Simulation summary

At the HSE06 hybrid DFT level, stannite Cu2CdGeSe4 in I-42m (+1.6% uniaxial strain along [100], other dimensions held) shows a calculated lowest direct bandgap of 0.808 eV. Measurements on unstrained Cu2CdGeSe4 (α, stannite type, I-42m) find a band gap of 1.2 eV.
At the HSE06 hybrid DFT level, monoclinic Cd3In2GaP3Se3 in Cm, no. 8 (biaxial ε∥ = +0.8%, (010) plane) shows a calculated lowest direct bandgap of 1.317 eV, a strain energy per atom of 1.218 meV/atom and an average in-plane stress (tensile positive) of 0.928 GPa.